{"formula": "InAsO₄", "sg": "Cmmm, orthorhombic", "xc": "PBEsol", "cell volume per atom [A^3/atom]": 11.1}
{"formula": "C₂BiO₃", "sg": "C2/m, monoclinic", "xc": "MACE-MPA-0+D3(BJ) (machine-learned potential)", "cell volume per atom [A^3/atom]": 14.5}
{"formula": "Al₃InS₆", "sg": "Cm, monoclinic", "case": "(001)-plane biaxial strain: +2%", "xc": "SCAN+rVV10", "cell volume per atom [A^3/atom]": 25.7}
{"formula": "Lu₂O₂Te", "sg": "P-3m1, trigonal", "case": "(10-10)-plane biaxial strain: -0.5%", "xc": "r²SCAN+D4", "cell volume per atom [A^3/atom]": 17.6}
{"formula": "TiRu2AgAl2", "sg": "Cmmm", "xc": "HSE06", "cell volume per atom [A^3/atom]": 14.2}
{"formula": "Mg5Ag3", "sg": "Cmmm", "xc": "HSE06", "cell volume per atom [A^3/atom]": 19.2}
{"formula": "Hf₄GaPC₂", "sg": "P-6m2, hexagonal", "xc": "r²SCAN", "cell volume per atom [A^3/atom]": 15.7}
{"formula": "Zn₂SSe", "sg": "P3m1, trigonal", "xc": "PET-OMAD-S (machine-learned potential)", "cell volume per atom [A^3/atom]": 20.8}
{"formula": "Hf₂N₂O", "sg": "I4/mmm, tetragonal", "xc": "r²SCAN", "remark": "doubtful", "cell volume per atom [A^3/atom]": 17.3}
{"formula": "CdZn₂SSe₂", "sg": "Imm2, orthorhombic", "xc": "r²SCAN+D4", "cell volume per atom [A^3/atom]": 23.2}
{"formula": "Cs₂PbBr₂At₂", "sg": "I4/mmm, tetragonal", "case": "pressure: 1.5 GPa", "xc": "PET-MAD-S 1.6 (machine-learned potential)", "cell volume per atom [A^3/atom]": 45.4}
{"formula": "YAu2Mg2", "sg": "I4/mmm", "xc": "PET-MAD-S 1.6 (machine-learned potential)", "cell volume per atom [A^3/atom]": 21.5}